Calculated properties

DFT (PBEsol) run on hafnium silicate (P21) finished: Hf-site bond length averaged over the 4 nearest neighbours = 1.932 Å
DFT-LDA run on HfSnSiO6 (P2) finished: Hf-site bond length averaged over the 4 nearest neighbours = 1.918 Å
DFT (PBE) run on HfSi2N4 (Cc) finished: Hf-site bond length averaged over the 4 nearest neighbours = 2.098 Å